DFT results

diamond cubic Si (space group Fd-3m), Au on Si's site next to N on Si's site, charge 0, spin 1, about C3v symmetry, nucleus: Si with 4 Si at 2.35 to 2.36 Å, 5.92 Å from the atom with the most spin, mean of 6 alike by PBEsol on HSE06 geometries (remark: the ground state is unsure) -> net unpaired spin inside the atomic Voronoi polyhedron 0.034 electrons
N2H4* + I* → NH2NH* + HI* on Mo(110) by harmonic transition-state theory on RPBE//rev-vdW-DF2 -> lg(kf/s⁻¹) at 200 °C, site-normalised, unit coverages -6.8, lg(kf/s⁻¹) at 300 °C, site-normalised, unit coverages -3.2, lg(kf/s⁻¹) at 400 °C, site-normalised, unit coverages -0.7, base-10 logarithm of the per-site reverse rate constant in s⁻¹ at 300 °C and unit coverages 6.4
gaseous VO(OH), name: hydroxooxovanadium by ωB97M-V//ωB97X-D3(BJ) -> GS spin multiplicity 3
w-GaN:Gd with Gd at 4.17% of cation sites, zero stress, one Ga46Gd2N48 SQS supercell, coherent switching path through the planar layered-hexagonal structure by LDA (remark: not checked against measurements) -> polarization reversal barrier 451.7 meV per formula unit, E_reversed − E_initial (dopants fixed in place) 0.0 meV per formula unit
w-Al0.75Sc0.25N:Ga with Ga at 50% of cation sites, stress-free, one Ga24Sc12Al12N48 SQS, most favourable unconstrained ferroelectric reversal path identified in a cell of 48 f.u. by r2SCAN+rVV10 -> volume per cation at the transition state 23.85 Å3, (c/a)_TS 1.575, computed bandgap (at the transition state) 2.90 eV
aqueous cleavage of the Si-F bond of Si(OSiH3)3-F (a cluster model of fluorinated SiO2) by HO2⁻ (keeping its O-O bond), associative attack at 1 molar etchant, with 3 more water molecules included explicitly by LC-ωPBE-D3(BJ)/SMD//B3LYP-D4 (remark: this method missed its lab check) -> relative Gibbs energy of the pre-reactive complex (25 °C, separated reactants as zero) 27.1 kJ/mol, Gibbs free energy of the intermediate (adduct) relative to the separated reactants at 25 °C -11.3 kJ/mol, G_rel(TS2) at 25 °C (Si–F bond rupture, isolated reactants = 0) 15.5 kJ/mol, relative Gibbs energy of the post-reaction complex (25 °C, separated reactants as zero) -2.0 kJ/mol
atomic Cl adsorbed on fluorinated wurtzite ZnO(10-10), with 11.9 F per nm², θ = 0.75 nm⁻² by r2SCAN+rVV10 (remark: the gap nearly closes, so it's sensitive to the cell and method; the surface is metastable, as it has a lower form; a bond of the surface opens) -> E_def,surf 2.04 eV, adsorbate-slab interaction energy, excluding deformation energies -3.56 eV, nonlocal dispersion component of E_ads -0.23 eV, change in zero-point energy upon adsorption 0.03 eV, maximum adsorbate vibrational wavenumber (harmonic approximation) 307 cm-1
H-terminated Si(001)-(2×1), reaction Si3H8(g) + H* → Si2H5* + SiH4(g) (exchange with a surface group; the molecule's Si atom gives one of its own H atoms to the leaving group, and takes the surface's) at a surface Ge atom next to Ge, in-plane supercell area 2.36 nm² by transition-state theory on r2SCAN+rVV10 (remark: not checked against measurements) -> log₁₀ of the first-order rate constant for reaction from the adsorbed state, in s⁻¹, at 800 °C 4.3, log₁₀ of the first-order rate constant for reaction from the adsorbed state, in s⁻¹, at 1000 °C 5.6
the transition state in the aqueous oxidation of the Si-B bond of Si(OH)3-BH3⁻ (a cluster model of boron-doped silicon) by H2O2, 3 further explicit waters, etchant at 1 mol/L, one-step oxidation; at this point: Si-O forms, B-O forms, Si-B breaks, O-O breaks and H transfer by ωB97M-V/SMD//B3LYP-D4 (remark: probably too high, as this functional overestimates saddles with a long O-O bond) -> Si-B WBO (bond to leaving group) 0.73, net atomic charge of the silicon centre from intrinsic atomic orbitals 1.63 e, net atomic charge of the leaving B from IAO population analysis -0.68 e, WBI of the forming Si–O bond 0.30
Si-H cleavage by OH⁻(aq) in SiHF2-H, associative attack at 1 molar etchant, with 3 more water molecules included explicitly by ωB97M-V/SMD//B3LYP-D4 (remark: this method missed its lab check; another path, with a much lower barrier, may be taken instead) -> activation free energy at 25 °C (largest rise from the reactants or any earlier minimum) 78.8 kJ/mol, log10 of the Eyring rate constant per bond (s⁻¹) at 25 °C and 1 M etchant -1.0
monoclinic hafnium oxide (space group P21/c), defect pair of a Zr-on-Hf substitution and an O-site vacancy, oxygen site having 3 hafnium neighbours, mean distance 2.08 Å, excess of spin-up over spin-down worth 0 μB at charge +2 and 1 μB at charge +1 by HSE06 -> ΔQ (+2/+1) 3.23 amu^½ Å, ΔR_max between charge states +2 and +1 0.21 Å
amorphous InGaZnO4, Ga atom (with a share of the trapped electrons; neighbours O at 1.89, 1.90 and 1.91 Å; nearest metal Zn at 2.56 Å; 1.7 Å from the defect) at an O vacancy (charge 0; the missing O was bonded to 1 In, 1 Ga and 1 Zn; nearest metals Ga at 1.7 Å, Zn at 1.8 Å, In at 2.4 Å, Zn at 3.2 Å and In at 3.4 Å) by LAK ΔSCF on r2SCAN geometries (remark: not checked against measurements; a learned potential made the glass) -> ΔBE(Ga 2p) relative to the Ga mean in the defect-free film -0.97 eV
reactant complex of the gas-phase reaction Al(CH3CH(CH3)O)(CH3)2 + HOSiH2OSiH2OH → Al(OSiH2OSiH2OH)(CH3CH(CH3)O)(CH3) + CH4, singlet; second reactant: a molecular model of a pair of neighbouring silanols; surface modeled: silica by r2SCAN-D4//ωB97X-D3(BJ) (remark: not checked against measurements) -> enthalpy at 298 K with respect to the infinitely separated reactants -122.9 kJ/mol
gas-phase reaction BF3 + H2O → BF2(OH) + HF by ωB97M(2)//PBE0-D3(BJ) (remark: not checked against measurements; the barrier from the reactants' complex may be much higher) -> ΔH‡ (298 K), one step, relative to separated reactants 67.4 kJ/mol
surface reaction CH3CO_ads → CH3_ads + CO_ads on Ru(0001) with an O precoverage of 13.8 × 10¹⁴ atoms/cm², slab cell with a surface area of 1.02 nm² by RPBE//rev-vdW-DF2 (remark: the layer rearranges into a higher form than its reference, and a lower one may exist) -> activation energy (Ea) relative to the adsorbed reactant state 1.31 eV, activation barrier for the back reaction starting from separately adsorbed products 0.57 eV, coverage-induced shift of the transition-state energy from its clean-surface value, both relative to the gas phase 1.94 eV
W (space group Pm-3n), O migration by the interstitial mechanism by PBEsol + harmonic transition-state theory on rescaled r2SCAN geometries and vibrations (remark: the same calculation in r2SCAN missed its lab check on diffusivities) -> common logarithm of the diffusion constant in m² s⁻¹ at 100 °C -23.0, common logarithm of the diffusion constant in m² s⁻¹ at 400 °C -15.6, common logarithm of the diffusion constant in m² s⁻¹ at 800 °C -12.2, Arrhenius activation energy Ea of diffusion at 400 °C 1.23 eV, log10 of the diffusion pre-exponential factor D0 (m²/s) at 400 °C -6.4
aqueous [SiO(C3H4O3)(OH)2]²⁻, tetrahedral, singlet, ligand bound by 1 alcohol O; ligand, in any protonation state: L-lactate by B3LYP-D4/C-PCM with 12 explicit outer waters -> mean bond length from Si to the ligand's alcohol O 1.657 Å, average silicon–oxo bond length 1.582 Å, Si–O(H) bond length (avg.) 1.660 Å, no. of H-bonds donated to outer H₂O 1, number of hydrogen bonds accepted from outer-sphere water molecules 10
a-GaZnO (Ga:Zn = 1:1), Ga atom (bonded to 4 O; to 5 O without the defect; 3.71 Å from the defect) at an O vacancy (charge +2; the missing O was bonded to 1 Ga and 3 Zn; nearest metals Zn at 2.0 Å, Zn at 2.3 Å, Zn at 2.5 Å, Ga at 3.2 Å and Ga at 3.2 Å) by r²SCAN (remark: not checked against measurements; a learned potential made the glass; includes a lasting rearrangement of the glass; without the cell's charged background, about 0.2 eV higher per unit of positive charge; with the core hole its sign may differ) -> initial-state ΔBE(Ga 1s) vs. the Ga mean in the defect-free film 0.33 eV, initial-state Ga 1s core-level shift (CLS) from the same atom's binding energy in the pristine structure 0.23 eV
gaseous Sn(O)H⁺, singlet, rearranged, cation of: hydridooxotin by ωB97X-D3(BJ) -> harmonic frequency ω_1 (of 4 modes, lowest first) 72 cm-1, harmonic frequency ω_2 (of 4 modes, lowest first) 88 cm-1, harmonic frequency ω_3 (of 4 modes, lowest first) 778 cm-1, harmonic frequency ω_4 (of 4 modes, lowest first) 3904 cm-1
an isolated pair of neutral S and W atoms, lowest electronic state found, relative to the separate atoms by scalar-relativistic r2SCAN (remark: not checked against measurements) -> E_int at R = 0.25 Å 10916.7 eV, E_int at R = 0.3 Å 6951.3 eV, E_int at R = 0.35 Å 4648.6 eV, E_int at R = 0.4 Å 3222.8 eV, E_int at R = 0.45 Å 2275.4 eV, E_int at R = 0.5 Å 1631.7 eV
the reaction Ta(N(CH3)2)5(g) + 49/2 SiH2Cl2(g) → TaSi2(s) + 4 SiHCl3(g) + 37/2 SiCl2(g) + 10 H2(g) + 10 CH4(g) + 5 NH3(g) by ωB97M(2) with measured sublimation enthalpies and rev-vdW-DF2's formation energy of the solid (remark: the same calculation in ωB97M-V missed its lab check) -> ΔrH(298 K) 18.34 eV
layer-doped t-HfO2 (P42/nmc, Zr cation fraction 75%, adjacent cation planes parallel to the polar phase's bc plane filled in succession), supercell of Zr24Hf8O64, σij = 0 for all components by HSE06 (remark: not checked against measurements) -> ε∞ (mean) 4.67
4H-silicon carbide, defect pair of a C-on-Si antisite and a H interstitial, 4H polytype, charge 0, spin 1/2, on the hexagonal site of Si, about Cs symmetry, nucleus: Si with 4 C at 1.88 to 1.90 Å, 2.62 Å from the atom with the most spin, mean of 2 alike by r2SCAN on HSE06 geometries -> net unpaired spin inside the atomic Voronoi polyhedron 0.034 electrons
Nb4KO5F (space group P4/mmm), cell and coordinates from the r²SCAN meta-GGA by HSE06 + Boltzmann transport with a constant mean free path (remark: the same calculation in r2SCAN missed its lab check; a component's sign depends on the scattering that is assumed; so anisotropic that a polycrystal's value can lie far from the mean) -> ordinary RH (B ∥ a, B → 0, 295 K) -4.04 ×10⁻¹⁰ m³/C, ordinary Hall resistivity per unit field ρH/B at 295 K for weak B along c (negative for electron-like conduction) 0.322 ×10⁻¹⁰ m³/C, 295 K ordinary Hall coeff. (low field, avg. over directions, − for electrons, + for holes) -2.58 ×10⁻¹⁰ m³/C
amorphous mixed oxide of indium, gallium and zinc in the atomic proportions 2:2:1, Ga atom (bonded to 4 O; 2.72 Å from the defect) at interstitial H (charge +1; as a hydroxyl; nearest metals Zn at 2.5 Å, Zn at 2.6 Å, Ga at 2.7 Å, In at 2.7 Å and In at 2.9 Å) by HSE06 on r2SCAN geometries (remark: such values missed their lab check; a learned potential made the glass) -> ⁷¹Ga C_Q 25.7 MHz
a shorted capacitor of wurtzite Al0.67Sc0.33N (0001) between Al(111) electrodes, 16 cation planes thick, ordered alloy with zigzag chains of the rarer cation, fcc Al strained to fit the film, abrupt single-domain model by LDA on r2SCAN+rVV10 geometries (remark: the same calculation in r2SCAN+rVV10 missed its lab check; an electrode reconstructed; includes any change in the interface's bonding) -> change in electron barrier height on polarisation reversal (pointing away from the electrode minus towards it) -0.15 eV
amorphous mixed oxide of indium, gallium and zinc in the atomic proportions 5:1:6, In atom (bonded to 4 O; to 6 O without the defect; 2.52 Å from the defect) at interstitial H (charge -1; as a hydroxyl; nearest metals Zn at 2.4 Å, Zn at 2.5 Å, In at 2.5 Å, Zn at 2.5 Å and In at 2.9 Å) by r²SCAN (remark: such values missed their lab check, which had only other elements; a learned potential made the glass; metals trap two of the electrons, and in HSE06 such forms are almost never as stable as charge +1; includes a lasting rearrangement of the glass) -> nuclear quadrupole interaction constant C_Q(¹¹⁵In) 213 MHz, electric-field-gradient (EFG) asymmetry η 0.37
amorphous Si2N2O, reaction Si-O + H2O → Si-OH + H-O of one molecule with one Si-O bond, at one 1.67 Å bond picked for a low product, with the attacked Si bonded to 2 O and 2 N, and the leaving O to 2 Si at an angle of 89° to the bond, in the product by r2SCAN+rVV10 (remark: a learned potential made the glass; other bonds change too) -> atoms-in-molecules (AIM) charge on the Si undergoing attack 3.18 e, Bader charge of the leaving oxygen -1.48 e, Bader charge q of the O from the incoming molecule -1.51 e, Bader effective charge of the H atom that undergoes transfer 0.65 e
added oxygen atom in amorphous Ta50Si20N30, one simulation box, energy maximum along the lowest-barrier percolating route, surrounded by Ta at 1.96, 1.96 and 1.97 Å by r²SCAN (remark: a learned potential made the glass) -> Bader charge on O -1.24 e, approximate partial molar volume of oxygen (per atom) 10.6 Å3, maximum host-atom displacement (Ta atom) 0.32 Å
Al(N(CH3)2)(acac) adsorbed on Al/Ni-terminated NiAl(110), acac: acetylacetonate by optB88-vdW//rev-vdW-DF2 (remark: the same calculation in rev-vdW-DF2 missed its lab check) -> E_form (ref. Al(s), CH4(g), H2O(g), NH3(g), H2(g)) 2.66 eV
bare (110) face of RuAl, surface Ru atom (bonded to 6 Al and 4 Ru, and to F of the adsorbate; level with the adsorbate-free surface's top heavy atom) beside intact adsorbed TiF4, θ = 1.00 nm⁻² by r2SCAN ΔSCF on r2SCAN+rVV10 geometries (remark: its lab check passed, but had no case like this) -> Ru 3d5/2 CLS relative to the substrate component 0.03 eV, initial-state contribution to the Ru 3d5/2 core-level shift relative to the substrate peak 0.16 eV, Ru 3d5/2 XPS shift due to final-state effects, measured from the substrate's own peak -0.13 eV
formation of Al(CH3CH(CH2)CH3)3Cl* and Ir(CO)3* from Al(CH3CH(CH2)CH3)3* and IrCl(CO)3* on the Al/Ir termination of IrAl(110) by harmonic transition-state theory on RPBE//rev-vdW-DF2 (remark: a bond is so stretched that an adsorbate may be little more than its pieces; only an estimate, as no saddle converged) -> base-10 logarithm of the per-site reverse rate constant in s⁻¹ at 300 °C and unit coverages 0.4